Relaxed structures from a DFT study of the etch step (*NH)2(*O)Si(OH) + H2O(g) → (*NH)2Si(OH)2 + *OH (H2O breaking the Si-O back bond) on amorphous Si2N2O with 1.7 NH2, 3.4 OH and 3.4 NH per nm²

They can include metastable forms, forms that only their symmetry keeps from distorting, and reference structures, such as a clean host or a free molecule. Many lattices were held, and may come from another functional. Learned potentials proposed many of the starting structures, and made any amorphous part.

A slab (26 H, 38 N, 19 O and 35 Si atoms), relaxed in r2SCAN+rVV10 with the first 43 atoms held:
118
Lattice="10.922 0 0 0.0679 10.7905 0 0 0 25" pbc="T T F"
H 0.708 9.594 6
H 10.115 7.177 6.79
N 0.896 10.101 6.853
H 7.609 5.787 6.981
H 4.85 7.588 7.139
H 3.106 3.447 7.18
H 0.412 4.178 7.151
H 6.426 8.573 7.28
H 3.903 5.499 7.486
H 7.761 3.693 7.649
O 9.733 1.228 7.785
H 4.053 0.94 7.923
N 7.094 8.241 7.956
Si 10.594 10.637 7.956
N 2.712 3.195 8.079
Si 4.576 6.609 8.206
Si 7.427 6.565 8.23
Si 10.137 7.73 8.165
N 9.49 9.339 8.226
N 7.232 0.273 8.261
Si 1.631 9.395 8.302
H 3.095 9.39 8.338
N 7.762 3.069 8.437
Si 1.142 3.917 8.402
H 6.286 0.528 8.525
Si 8.35 1.501 8.583
N 0.922 7.84 8.628
Si 3.59 1.934 8.909
Si 7.85 9.495 8.861
N 6.018 6.035 9.082
N 8.939 6.819 9.06
N 0.775 10.541 9.269
N 3.588 7.161 9.469
O 0.424 2.97 9.571
N 1.164 5.246 9.554
Si 1.85 6.815 9.665
O 4.874 2.335 9.835
O 2.588 1.441 10.069
Si 8.107 3.356 10.133
N 8.503 1.684 10.305
N 9.365 4.446 10.44
Si 9.002 6.091 10.548
Si 0.161 4.258 10.594
Si 1.459 0.438 10.608
N 7.652 9.658 10.613
Si 6.16 5.463 10.726
N 6.686 3.827 10.954
Si 3.834 7.175 11.189
Si 7.766 0.537 11.255
Si 5.567 2.564 11.29
O 10.335 6.605 11.295
N 2.103 7.253 11.349
O 2.449 10.031 11.271
N 7.52 6.309 11.381
O 4.793 5.886 11.496
N 0.433 1.04 11.885
N 6.266 1.108 11.966
O 4.392 8.368 12.148
Si 1.804 8.777 12.069
N 0.132 9.105 12.072
O 4.593 3.365 12.296
N 0.419 4.019 12.322
Si 7.953 9.213 12.328
N 8.798 10.729 12.537
Si 10.414 7.642 12.555
Si 10.465 10.611 12.678
Si 0.829 2.416 12.867
Si 7.984 6.413 13.025
N 8.814 7.912 12.974
N 2.446 2.239 13.334
N 6.628 9.338 13.426
Si 5.92 0.186 13.455
Si 3.681 3.376 13.601
Si 10.738 5.078 13.698
N 8.982 5.162 13.746
N 0.36 6.745 13.705
N 2.311 8.676 13.721
Si 3.988 8.983 13.662
N 4.302 10.695 13.741
O 3.18 4.827 14.111
O 10.899 2.143 14.264
N 6.835 6.437 14.269
O 10.732 10.462 14.303
Si 3.247 1.136 14.416
O 6.595 1.02 14.694
Si 6.455 8.101 14.719
O 6.784 3.734 14.847
Si 1.371 7.678 14.776
N 4.368 2.435 14.887
Si 7.723 5.062 14.979
N 4.784 8.241 14.963
N 0.588 4.566 15.149
Si 0.331 0.87 15.23
Si 6.03 2.386 15.383
N 2.017 0.684 15.522
H 0.332 3.654 15.498
Si 2.22 5.014 15.452
H 4.242 7.571 15.503
H 10.775 9.09 15.536
N 2.337 6.674 15.79
H 5.229 5.664 15.863
O 0.506 8.48 15.908
O 7.386 8.474 16.005
H 2.288 10.755 16.21
H 3.281 3.339 16.417
H 7.846 7.708 16.382
N 8.352 5.376 16.521
H 9.542 0.89 16.656
O 10.504 0.957 16.659
O 2.811 4.145 16.706
H 9.353 5.314 16.655
O 5.344 5.484 16.807
H 2.157 6.907 16.763
N 6.338 2.251 17.046
H 4.489 5.097 17.057
H 7.829 5.118 17.344
H 6.176 1.373 17.517
H 6.15 3.038 17.649

A slab (26 H, 38 N, 19 O and 35 Si atoms), relaxed in r2SCAN+rVV10 with the first 43 atoms held:
118
Lattice="10.922 0 0 0.0679 10.7905 0 0 0 25" pbc="T T F"
H 0.708 9.594 6
H 10.115 7.177 6.79
N 0.896 10.101 6.853
H 7.609 5.787 6.981
H 4.85 7.588 7.139
H 3.106 3.447 7.18
H 0.412 4.178 7.151
H 6.426 8.573 7.28
H 3.903 5.499 7.486
H 7.761 3.693 7.649
O 9.733 1.228 7.785
H 4.053 0.94 7.923
N 7.094 8.241 7.956
Si 10.594 10.637 7.956
N 2.712 3.195 8.079
Si 4.576 6.609 8.206
Si 7.427 6.565 8.23
Si 10.137 7.73 8.165
N 9.49 9.339 8.226
N 7.232 0.273 8.261
Si 1.631 9.395 8.302
H 3.095 9.39 8.338
N 7.762 3.069 8.437
Si 1.142 3.917 8.402
H 6.286 0.528 8.525
Si 8.35 1.501 8.583
N 0.922 7.84 8.628
Si 3.59 1.934 8.909
Si 7.85 9.495 8.861
N 6.018 6.035 9.082
N 8.939 6.819 9.06
N 0.775 10.541 9.269
N 3.588 7.161 9.469
O 0.424 2.97 9.571
N 1.164 5.246 9.554
Si 1.85 6.815 9.665
O 4.874 2.335 9.835
O 2.588 1.441 10.069
Si 8.107 3.356 10.133
N 8.503 1.684 10.305
N 9.365 4.446 10.44
Si 9.002 6.091 10.548
Si 0.161 4.258 10.594
Si 1.462 0.437 10.611
N 7.663 9.66 10.618
Si 6.161 5.457 10.719
N 6.688 3.824 10.953
Si 3.835 7.169 11.194
Si 7.778 0.537 11.257
Si 5.579 2.548 11.282
O 10.33 6.612 11.294
N 2.101 7.246 11.349
O 2.447 10.026 11.281
N 7.513 6.315 11.37
O 4.799 5.885 11.484
N 0.452 1.037 11.902
N 6.275 1.094 11.953
Si 1.799 8.764 12.066
N 0.131 9.098 12.081
O 4.386 8.376 12.151
O 4.607 3.274 12.307
N 0.38 4.022 12.342
Si 7.955 9.234 12.335
N 8.814 10.74 12.542
Si 10.396 7.641 12.557
Si 10.479 10.609 12.693
Si 0.823 2.428 12.882
Si 7.953 6.431 13.015
N 8.798 7.922 12.971
N 2.43 2.315 13.373
N 6.635 9.39 13.444
Si 5.912 0.229 13.46
Si 3.69 3.455 13.604
Si 10.675 5.066 13.715
N 8.914 5.169 13.739
N 0.314 6.724 13.712
N 2.307 8.647 13.725
Si 3.974 9.008 13.661
O 3.44 5.019 13.776
N 4.293 10.723 13.793
O 10.869 2.117 14.259
N 6.827 6.5 14.276
O 10.747 10.431 14.322
Si 3.231 1.205 14.448
H 3.031 5.46 14.567
O 6.57 1.11 14.678
Si 1.383 7.603 14.74
Si 6.445 8.149 14.708
N 4.313 2.515 14.936
O 6.687 3.822 14.964
Si 7.67 5.116 14.997
N 4.75 8.199 14.951
H 4.39 7.257 15.075
Si 0.32 0.863 15.239
N 0.333 4.526 15.231
Si 5.961 2.431 15.422
N 2.003 0.709 15.539
H 10.926 3.599 15.472
H 10.866 9.062 15.564
N 2.259 6.443 15.686
O 0.556 8.399 15.924
O 7.336 8.56 16.017
H 2.294 10.788 16.228
H 2.873 6.889 16.365
Si 1.279 5.225 16.464
H 7.658 7.795 16.515
H 9.52 0.848 16.649
H 2.663 3.471 16.647
N 8.217 5.381 16.585
O 10.479 0.942 16.662
H 9.195 5.602 16.743
N 6.274 2.193 17.082
O 2.197 4.109 17.205
H 7.91 4.728 17.295
H 6.281 1.239 17.416
H 0.259 6.871 17.495
O 0.393 5.925 17.65
H 5.838 2.793 17.768

A slab (26 H, 38 N, 19 O and 35 Si atoms), relaxed in r2SCAN+rVV10 with the first 43 atoms held:
118
Lattice="10.922 0 0 0.0679 10.7905 0 0 0 25" pbc="T T F"
H 0.708 9.594 6
H 10.115 7.177 6.79
N 0.896 10.101 6.853
H 7.609 5.787 6.981
H 4.85 7.588 7.139
H 3.106 3.447 7.18
H 0.412 4.178 7.151
H 6.426 8.573 7.28
H 3.903 5.499 7.486
H 7.761 3.693 7.649
O 9.733 1.228 7.785
H 4.053 0.94 7.923
N 7.094 8.241 7.956
Si 10.594 10.637 7.956
N 2.712 3.195 8.079
Si 4.576 6.609 8.206
Si 7.427 6.565 8.23
Si 10.137 7.73 8.165
N 9.49 9.339 8.226
N 7.232 0.273 8.261
Si 1.631 9.395 8.302
H 3.095 9.39 8.338
N 7.762 3.069 8.437
Si 1.142 3.917 8.402
H 6.286 0.528 8.525
Si 8.35 1.501 8.583
N 0.922 7.84 8.628
Si 3.59 1.934 8.909
Si 7.85 9.495 8.861
N 6.018 6.035 9.082
N 8.939 6.819 9.06
N 0.775 10.541 9.269
N 3.588 7.161 9.469
O 0.424 2.97 9.571
N 1.164 5.246 9.554
Si 1.85 6.815 9.665
O 4.874 2.335 9.835
O 2.588 1.441 10.069
Si 8.107 3.356 10.133
N 8.503 1.684 10.305
N 9.365 4.446 10.44
Si 9.002 6.091 10.548
Si 0.161 4.258 10.594
Si 1.457 0.441 10.607
N 7.651 9.658 10.616
Si 6.162 5.465 10.728
N 6.687 3.828 10.954
Si 3.834 7.178 11.189
Si 7.765 0.537 11.257
Si 5.569 2.564 11.289
O 10.336 6.607 11.292
N 2.102 7.256 11.347
O 2.449 10.035 11.269
N 7.523 6.31 11.38
O 4.795 5.89 11.497
N 0.429 1.042 11.884
N 6.265 1.108 11.971
O 4.39 8.376 12.143
Si 1.801 8.781 12.063
N 0.13 9.107 12.068
O 4.593 3.364 12.291
N 0.415 4.021 12.324
Si 7.951 9.215 12.334
N 8.796 10.732 12.54
Si 10.415 7.643 12.551
Si 10.463 10.613 12.676
Si 0.827 2.418 12.866
Si 7.991 6.414 13.023
N 8.818 7.915 12.974
N 2.445 2.237 13.327
N 6.633 9.341 13.442
Si 5.922 0.188 13.465
Si 3.678 3.38 13.593
Si 10.734 5.077 13.708
N 0.358 6.745 13.703
N 2.303 8.684 13.714
Si 3.98 8.986 13.658
N 8.976 5.163 13.759
N 4.304 10.694 13.754
O 3.168 4.835 14.078
O 10.899 2.149 14.265
N 6.834 6.444 14.251
O 10.731 10.466 14.303
Si 3.243 1.139 14.415
O 6.589 1.029 14.705
Si 6.43 8.082 14.717
Si 1.368 7.683 14.769
N 4.358 2.441 14.885
O 6.76 3.747 14.871
Si 7.689 5.077 14.983
N 4.76 8.222 14.956
Si 0.33 0.875 15.229
N 0.605 4.57 15.156
Si 6.015 2.392 15.394
Si 2.242 5.027 15.435
H 4.229 7.467 15.388
N 2.015 0.688 15.522
H 0.349 3.659 15.509
H 10.781 9.101 15.523
N 2.343 6.687 15.782
O 0.499 8.48 15.902
O 7.295 8.418 16.065
H 2.285 10.761 16.212
H 7.867 7.687 16.348
H 3.337 3.369 16.384
N 8.338 5.395 16.523
H 9.346 5.351 16.615
H 9.544 0.901 16.659
O 10.505 0.961 16.66
O 2.885 4.184 16.683
H 2.136 6.907 16.752
N 6.307 2.269 17.061
H 4.539 5.085 17.144
O 5.475 5.335 17.243
H 7.867 5.035 17.34
H 6.122 1.402 17.544
H 5.47 6.265 17.495
H 6.128 3.071 17.65

A slab (26 H, 38 N, 19 O and 35 Si atoms), relaxed in r2SCAN+rVV10 with the first 43 atoms held:
118
Lattice="10.922 0 0 0.0679 10.7905 0 0 0 25" pbc="T T F"
H 0.708 9.594 6
H 10.115 7.177 6.79
N 0.896 10.101 6.853
H 7.609 5.787 6.981
H 4.85 7.588 7.139
H 3.106 3.447 7.18
H 0.412 4.178 7.151
H 6.426 8.573 7.28
H 3.903 5.499 7.486
H 7.761 3.693 7.649
O 9.733 1.228 7.785
H 4.053 0.94 7.923
N 7.094 8.241 7.956
Si 10.594 10.637 7.956
N 2.712 3.195 8.079
Si 4.576 6.609 8.206
Si 7.427 6.565 8.23
Si 10.137 7.73 8.165
N 9.49 9.339 8.226
N 7.232 0.273 8.261
Si 1.631 9.395 8.302
H 3.095 9.39 8.338
N 7.762 3.069 8.437
Si 1.142 3.917 8.402
H 6.286 0.528 8.525
Si 8.35 1.501 8.583
N 0.922 7.84 8.628
Si 3.59 1.934 8.909
Si 7.85 9.495 8.861
N 6.018 6.035 9.082
N 8.939 6.819 9.06
N 0.775 10.541 9.269
N 3.588 7.161 9.469
O 0.424 2.97 9.571
N 1.164 5.246 9.554
Si 1.85 6.815 9.665
O 4.874 2.335 9.835
O 2.588 1.441 10.069
Si 8.107 3.356 10.133
N 8.503 1.684 10.305
N 9.365 4.446 10.44
Si 9.002 6.091 10.548
Si 0.161 4.258 10.594
Si 1.457 0.44 10.608
N 7.655 9.659 10.611
Si 6.164 5.467 10.731
N 6.688 3.828 10.953
Si 3.833 7.173 11.187
Si 7.769 0.537 11.258
Si 5.57 2.566 11.287
O 10.337 6.61 11.289
N 2.102 7.255 11.347
O 2.45 10.034 11.269
N 7.524 6.308 11.395
O 4.795 5.888 11.498
N 0.43 1.039 11.885
N 6.268 1.11 11.971
O 4.392 8.372 12.137
Si 1.804 8.779 12.065
N 0.135 9.108 12.082
O 4.593 3.362 12.289
N 0.424 4.023 12.318
Si 7.959 9.209 12.32
N 8.798 10.728 12.539
Si 10.422 7.639 12.555
Si 10.465 10.614 12.688
Si 0.828 2.421 12.861
Si 8.005 6.41 13.042
N 8.824 7.915 12.974
N 2.446 2.232 13.322
Si 5.915 0.179 13.448
N 6.628 9.334 13.41
Si 3.68 3.37 13.593
Si 10.745 5.068 13.71
N 0.366 6.738 13.703
N 2.311 8.674 13.715
Si 3.985 8.974 13.654
N 4.302 10.681 13.748
N 8.989 5.151 13.755
O 3.184 4.827 14.086
O 10.888 2.157 14.249
N 6.88 6.449 14.306
O 10.716 10.477 14.321
Si 3.237 1.127 14.405
O 6.583 0.989 14.717
Si 6.446 8.089 14.696
O 6.756 3.723 14.836
Si 1.378 7.671 14.771
N 4.361 2.419 14.876
N 4.773 8.201 14.945
Si 7.724 5.03 14.994
N 0.631 4.558 15.141
Si 0.323 0.9 15.228
Si 6.016 2.377 15.382
Si 2.255 5.016 15.441
H 4.241 7.441 15.368
N 2.008 0.675 15.509
H 10.799 9.096 15.524
H 0.285 3.743 15.624
N 2.362 6.679 15.782
O 0.519 8.478 15.903
O 7.361 8.486 15.999
H 7.431 9.432 16.164
H 2.266 10.721 16.174
H 3.325 3.352 16.406
N 8.401 5.058 16.535
O 10.513 1.034 16.664
H 9.575 1.255 16.669
O 2.887 4.175 16.697
H 9.126 5.735 16.732
H 2.157 6.902 16.752
N 6.313 2.263 17.051
H 7.81 4.897 17.337
H 4.513 5.017 17.258
O 5.456 5.217 17.401
H 5.51 6.172 17.509
H 6.03 1.435 17.554
H 6.165 3.093 17.612

A slab (26 H, 38 N, 19 O and 35 Si atoms), relaxed in r2SCAN+rVV10 with the first 43 atoms held:
118
Lattice="10.922 0 0 0.0679 10.7905 0 0 0 25" pbc="T T F"
H 0.708 9.594 6
H 10.115 7.177 6.79
N 0.896 10.101 6.853
H 7.609 5.787 6.981
H 4.85 7.588 7.139
H 3.106 3.447 7.18
H 0.412 4.178 7.151
H 6.426 8.573 7.28
H 3.903 5.499 7.486
H 7.761 3.693 7.649
O 9.733 1.228 7.785
H 4.053 0.94 7.923
N 7.094 8.241 7.956
Si 10.594 10.637 7.956
N 2.712 3.195 8.079
Si 4.576 6.609 8.206
Si 7.427 6.565 8.23
Si 10.137 7.73 8.165
N 9.49 9.339 8.226
N 7.232 0.273 8.261
Si 1.631 9.395 8.302
H 3.095 9.39 8.338
N 7.762 3.069 8.437
Si 1.142 3.917 8.402
H 6.286 0.528 8.525
Si 8.35 1.501 8.583
N 0.922 7.84 8.628
Si 3.59 1.934 8.909
Si 7.85 9.495 8.861
N 6.018 6.035 9.082
N 8.939 6.819 9.06
N 0.775 10.541 9.269
N 3.588 7.161 9.469
O 0.424 2.97 9.571
N 1.164 5.246 9.554
Si 1.85 6.815 9.665
O 4.874 2.335 9.835
O 2.588 1.441 10.069
Si 8.107 3.356 10.133
N 8.503 1.684 10.305
N 9.365 4.446 10.44
Si 9.002 6.091 10.548
Si 0.161 4.258 10.594
Si 1.458 0.438 10.609
N 7.656 9.659 10.61
Si 6.163 5.465 10.729
N 6.687 3.828 10.953
Si 3.832 7.171 11.187
Si 7.77 0.537 11.257
Si 5.569 2.566 11.288
O 10.336 6.611 11.291
N 2.102 7.254 11.347
O 2.449 10.031 11.271
N 7.522 6.307 11.393
O 4.793 5.883 11.496
N 0.433 1.039 11.887
N 6.268 1.11 11.967
O 4.395 8.365 12.141
Si 1.805 8.777 12.07
N 0.135 9.108 12.086
O 4.595 3.362 12.294
N 0.425 4.022 12.317
Si 7.959 9.208 12.317
N 8.799 10.726 12.538
Si 10.42 7.639 12.558
Si 10.467 10.614 12.69
Si 0.83 2.42 12.864
Si 7.996 6.41 13.041
N 8.819 7.912 12.975
N 2.447 2.234 13.327
Si 5.913 0.178 13.442
N 6.623 9.333 13.4
Si 3.684 3.368 13.6
Si 10.747 5.07 13.702
N 8.991 5.153 13.747
N 0.367 6.739 13.702
N 2.317 8.669 13.719
Si 3.991 8.973 13.656
N 4.299 10.684 13.737
O 3.191 4.821 14.108
O 10.889 2.154 14.251
N 6.873 6.444 14.312
O 10.718 10.475 14.322
Si 3.241 1.125 14.406
O 6.586 0.985 14.709
Si 6.461 8.102 14.701
O 6.777 3.717 14.832
Si 1.382 7.666 14.775
N 4.369 2.416 14.878
Si 7.746 5.025 14.99
N 4.79 8.225 14.955
N 0.617 4.558 15.135
Si 0.326 0.898 15.231
Si 6.027 2.373 15.378
N 2.012 0.674 15.51
Si 2.237 5.006 15.451
H 4.239 7.533 15.462
H 10.796 9.088 15.527
H 0.264 3.748 15.623
N 2.361 6.669 15.787
O 0.521 8.474 15.904
O 7.418 8.493 15.97
H 5.335 5.72 16.144
H 7.471 9.435 16.163
H 2.271 10.726 16.182
H 3.277 3.324 16.423
N 8.387 5.094 16.548
O 10.52 1.029 16.668
H 9.58 1.238 16.681
O 2.824 4.139 16.71
H 9.08 5.813 16.718
H 2.175 6.901 16.759
N 6.339 2.252 17.043
O 5.361 5.377 17.047
H 4.466 5.015 17.168
H 7.725 5.063 17.313
H 6.044 1.433 17.555
H 6.226 3.087 17.602

A slab (26 H, 38 N, 19 O and 35 Si atoms), relaxed in r2SCAN+rVV10 with the first 43 atoms held:
118
Lattice="10.922 0 0 0.0679 10.7905 0 0 0 25" pbc="T T F"
H 0.708 9.594 6
H 10.115 7.177 6.79
N 0.896 10.101 6.853
H 7.609 5.787 6.981
H 4.85 7.588 7.139
H 3.106 3.447 7.18
H 0.412 4.178 7.151
H 6.426 8.573 7.28
H 3.903 5.499 7.486
H 7.761 3.693 7.649
O 9.733 1.228 7.785
H 4.053 0.94 7.923
N 7.094 8.241 7.956
Si 10.594 10.637 7.956
N 2.712 3.195 8.079
Si 4.576 6.609 8.206
Si 7.427 6.565 8.23
Si 10.137 7.73 8.165
N 9.49 9.339 8.226
N 7.232 0.273 8.261
Si 1.631 9.395 8.302
H 3.095 9.39 8.338
N 7.762 3.069 8.437
Si 1.142 3.917 8.402
H 6.286 0.528 8.525
Si 8.35 1.501 8.583
N 0.922 7.84 8.628
Si 3.59 1.934 8.909
Si 7.85 9.495 8.861
N 6.018 6.035 9.082
N 8.939 6.819 9.06
N 0.775 10.541 9.269
N 3.588 7.161 9.469
O 0.424 2.97 9.571
N 1.164 5.246 9.554
Si 1.85 6.815 9.665
O 4.874 2.335 9.835
O 2.588 1.441 10.069
Si 8.107 3.356 10.133
N 8.503 1.684 10.305
N 9.365 4.446 10.44
Si 9.002 6.091 10.548
Si 0.161 4.258 10.594
Si 1.457 0.441 10.607
N 7.651 9.659 10.616
Si 6.162 5.465 10.728
N 6.687 3.827 10.954
Si 3.834 7.177 11.189
Si 7.765 0.538 11.257
Si 5.569 2.563 11.289
O 10.335 6.607 11.293
N 2.102 7.255 11.347
O 2.448 10.035 11.269
N 7.523 6.31 11.379
O 4.795 5.89 11.497
N 0.429 1.042 11.883
N 6.266 1.108 11.972
O 4.39 8.376 12.143
Si 1.8 8.78 12.062
N 0.129 9.107 12.067
O 4.591 3.363 12.29
N 0.415 4.021 12.324
Si 7.951 9.215 12.334
N 8.796 10.732 12.541
Si 10.415 7.643 12.552
Si 10.463 10.613 12.676
Si 0.826 2.418 12.865
Si 7.991 6.414 13.023
N 8.817 7.915 12.975
N 2.444 2.237 13.327
N 6.633 9.341 13.443
Si 5.921 0.188 13.465
Si 3.676 3.379 13.592
Si 10.734 5.078 13.708
N 0.357 6.745 13.704
N 2.303 8.684 13.714
Si 3.98 8.986 13.658
N 8.976 5.163 13.758
N 4.303 10.694 13.754
O 3.167 4.834 14.077
O 10.897 2.149 14.264
N 6.834 6.445 14.25
O 10.734 10.465 14.302
Si 3.242 1.139 14.416
O 6.587 1.029 14.706
Si 6.429 8.082 14.716
Si 1.368 7.684 14.77
N 4.357 2.441 14.885
O 6.759 3.747 14.871
Si 7.689 5.077 14.982
N 4.759 8.222 14.955
Si 0.329 0.875 15.229
N 0.605 4.571 15.156
Si 6.014 2.393 15.395
Si 2.242 5.027 15.435
H 4.227 7.469 15.39
N 2.014 0.689 15.523
H 0.348 3.661 15.512
H 10.782 9.1 15.528
N 2.344 6.687 15.781
O 0.501 8.481 15.904
O 7.293 8.414 16.066
H 2.285 10.762 16.212
H 7.865 7.683 16.348
H 3.338 3.37 16.386
N 8.34 5.395 16.521
H 9.347 5.357 16.613
H 9.541 0.91 16.657
O 10.503 0.963 16.659
O 2.887 4.186 16.684
H 2.138 6.908 16.751
N 6.305 2.272 17.062
H 4.541 5.088 17.148
O 5.478 5.336 17.248
H 7.87 5.037 17.339
H 6.124 1.407 17.547
H 5.476 6.272 17.477
H 6.128 3.076 17.649

A slab (26 H, 38 N, 19 O and 35 Si atoms), relaxed in r2SCAN+rVV10 with the first 43 atoms held:
118
Lattice="10.922 0 0 0.0679 10.7905 0 0 0 25" pbc="T T F"
H 0.708 9.594 6
H 10.115 7.177 6.79
N 0.896 10.101 6.853
H 7.608 5.787 6.981
H 4.85 7.588 7.139
H 3.106 3.447 7.18
H 0.412 4.178 7.15
H 6.426 8.573 7.28
H 3.903 5.499 7.486
H 7.761 3.693 7.649
O 9.733 1.228 7.785
H 4.053 0.94 7.923
N 7.094 8.241 7.956
Si 10.594 10.637 7.956
N 2.712 3.195 8.079
Si 4.576 6.609 8.206
Si 7.427 6.565 8.23
Si 10.137 7.73 8.165
N 9.49 9.339 8.226
N 7.232 0.273 8.261
Si 1.631 9.395 8.302
H 3.095 9.39 8.338
N 7.762 3.068 8.436
Si 1.142 3.917 8.402
H 6.286 0.528 8.525
Si 8.35 1.5 8.583
N 0.922 7.84 8.628
Si 3.59 1.934 8.909
Si 7.85 9.495 8.861
N 6.018 6.035 9.082
N 8.939 6.819 9.06
N 0.775 10.541 9.269
N 3.588 7.161 9.469
O 0.424 2.97 9.571
N 1.164 5.246 9.554
Si 1.85 6.815 9.665
O 4.874 2.335 9.835
O 2.588 1.441 10.069
Si 8.107 3.356 10.133
N 8.503 1.684 10.304
N 9.365 4.446 10.44
Si 9.002 6.091 10.548
Si 0.161 4.258 10.594
Si 1.462 0.437 10.611
N 7.662 9.661 10.618
Si 6.161 5.458 10.72
N 6.689 3.824 10.953
Si 3.835 7.168 11.194
Si 7.777 0.538 11.258
Si 5.577 2.55 11.283
O 10.331 6.613 11.293
N 2.101 7.246 11.349
O 2.447 10.026 11.28
N 7.513 6.316 11.37
O 4.8 5.885 11.485
N 0.453 1.037 11.902
N 6.275 1.096 11.956
O 4.387 8.377 12.149
Si 1.8 8.764 12.065
N 0.133 9.099 12.084
O 4.602 3.279 12.304
N 0.382 4.022 12.34
Si 7.956 9.234 12.333
N 8.814 10.74 12.542
Si 10.397 7.641 12.557
Si 10.479 10.61 12.693
Si 0.825 2.429 12.881
Si 7.956 6.433 13.015
N 8.801 7.924 12.97
N 2.431 2.314 13.375
N 6.635 9.387 13.442
Si 5.913 0.227 13.462
Si 3.691 3.453 13.607
Si 10.675 5.065 13.713
N 8.916 5.17 13.733
N 0.316 6.722 13.712
N 2.309 8.645 13.723
Si 3.976 9.005 13.66
O 3.441 5.018 13.789
N 4.294 10.719 13.794
O 10.868 2.118 14.256
N 6.832 6.501 14.279
O 10.746 10.434 14.324
Si 3.234 1.203 14.448
H 3.023 5.446 14.581
O 6.575 1.099 14.684
Si 1.385 7.602 14.738
Si 6.446 8.149 14.708
N 4.321 2.507 14.93
O 6.689 3.814 14.928
N 4.75 8.192 14.949
Si 7.671 5.109 14.991
H 4.394 7.247 15.063
Si 0.321 0.867 15.238
N 0.332 4.522 15.229
Si 5.969 2.431 15.412
N 2.005 0.71 15.54
H 10.918 3.599 15.474
H 10.875 9.076 15.54
N 2.248 6.44 15.696
O 0.554 8.409 15.912
O 7.336 8.576 16.013
H 2.291 10.786 16.227
H 2.865 6.884 16.374
Si 1.232 5.252 16.477
H 7.627 7.823 16.545
N 8.197 5.337 16.589
H 9.523 0.862 16.651
O 10.483 0.95 16.663
H 2.547 3.465 16.759
H 9.154 5.62 16.776
N 6.295 2.224 17.074
O 2.107 4.146 17.284
H 7.921 4.635 17.264
H 6.299 1.276 17.427
H 0.207 6.944 17.417
O 0.312 6 17.607
H 5.859 2.837 17.749
